Calculated properties

According to r²SCAN, the Er–ZnTe(110) interface has an interface energy of -1.76 J/m².
At the r²SCAN level, MoSi2 on BP(110) shows an interface energy of 2.18 J/m².
According to r²SCAN, the Au–AlGaAs2(110) interface has an interface energy of 0.598 J/m².
According to r²SCAN, HfSi2 on AlAs(001) has an interface energy of 0.142 J/m².